[GW (G₀W₀@r²SCAN)] RhBO3 (space group R-3c): theoretical band-gap energy = 2.77 eV
[DD-r²SCANH with spin-orbit coupling] KLaSe2 (space group P6_3/mmc): theoretical band-gap energy = 3.58 eV
[G0W0 with spin-orbit coupling] AsSeI (space group P2_1/c): theoretical band-gap energy = 2.19 eV
[HSE06] CsSnSe3 (space group P-1): theoretical band-gap energy = 1.89 eV